Computed values

| Formula | Symmetry | System | Theory | Remark | Result |
|---|---|---|---|---|---|
| SnSe | - | 2D form, biaxial strain ε∥ = +2% | DFT (PBEsol) | without LO-TO splitting | highest phonon wavenumber at q = 0 (without LO–TO splitting) 204 cm⁻¹ |
| PbCs2Se3 | Cmcm | - | hybrid DFT (HSE06) | doubtful: the step to a band edge, which was taken from another method's bands, may not hold here | calculated VBM–CBM gap 0.00 eV |
| O3-CoNaO2 | - | +2.4% strain along the [1-100] axis, no transverse cell relaxation | DFT (r2SCAN) | doubtful | strain-induced change in total energy 5.717 meV/atom |
| Ni8GeSi7 | Cm | - | SevenNet-0 (machine-learned potential) | - | ΔHf -0.48 eV per atom |
| CoCl2 | - | sheet | HSEsol | - | EA 4.08 eV |
| NbHfN2 | C2/m | +2.4% [100] uniaxial strain | DFT (PBEsol) | - | density of states within about 0.2 eV of the Fermi energy 0.341 states/eV per atom |
| Ge2MoCrTe6 | - | sheet, +1% biaxial strain in its plane | DFT (LDA) | - | total magnetic moment per atom 0.59 μB/atom |
| GeYSb3Te7 | P3m1 | - | TPSS | doubtful: it includes the strain energy of another functional's geometry | ΔHf -0.40 eV per atom |